Calculated properties

| crystal | space group | theory | density [g/cm³] | mean distance to the nearest neighbour [Å] | lattice constant a [Å] | lattice constant b [Å] | lattice constant c [Å] | mean distance from the Ru site to its 12 nearest neighbours [Å] |
|---|---|---|---|---|---|---|---|---|
| orthorhombic Ru3Co5 | Pmm2, orthorhombic | DFT (PBEsol) | 10.91 | 2.468 | 2.563 | 8.087 | 4.389 | 2.534 |